Simulation summary

r²SCAN gives Mo3Si4 (space group I4/mmm, #139) (remark: +1.67 eV on another face) a C adsorption energy (r2SCAN) of 2.15 eV.

r²SCAN predicts that a Cu2AuBeZn(001) slab (space group I4mm, #107) (slab: large) has a C adsorption energy (r2SCAN) of 3.58 eV, an E_ads of CO (r2SCAN) of -0.48 eV and a r²SCAN adsorption energy difference ΔE_C − ΔE_CO of 4.07 eV.